Simulation summary

| formula | system | theory | remark | N$_{s}$↑ − N$_{s}$↓ in the atom's PAW sphere [electrons] | p contribution to the atom's net spin in its projector augmented-wave (PAW) sphere [electrons] | d contribution to the atomic spin moment inside the PAW sphere [electrons] |
|---|---|---|---|---|---|---|
| low-density non-crystalline InGaZnO$_{4}$ (mass density 5.53 g/cm³) | Zn atom (neighbours O at 1.85, 1.96, 1.99 and 2.04 Å; nearest metal In at 3.08 Å; 3.91 Å from the defect) at interstitial H (charge 0; as H on metal; nearest metals Zn at 1.7 Å, Zn at 1.7 Å, Ga at 3.0 Å, Zn at 3.3 Å and In at 3.4 Å) | r2SCAN | a learned potential made the glass; the structure isn't a minimum in HSE06; this form is never the stable one in HSE06 | 0.003 | 0.004 | 0.011 |